We ran SevenNet-0 (machine-learned potential) on ordered Ta₀.₂₅Nb₀.₇₅O₂ (P2/m) and found that its V/N is 12.2 Å^3/atom.
When MnBi2Se2Te2 (R3m) (+1% biaxial strain in the (0001) plane) is calculated with rev-vdW-DF2, the cell length a is 4.237 Å, the lattice constant c is 39.15 Å, the ρ is 7.252 g/cc, the mean nearest-neighbour distance is 2.897 Å, the minimum first-shell coordination distance d_min of Te is 2.929 Å and the first-shell Te bond distance (max.) is 3.255 Å.